CdHgSnSiBi<sub>4</sub> in I-4; HSE06; Hg<sub>2</sub>SnSiBi<sub>4</sub>–Cd<sub>2</sub>SnSiBi<sub>4</sub> mixing energy (I-4 endmembers as reference) 1.422 meV per atom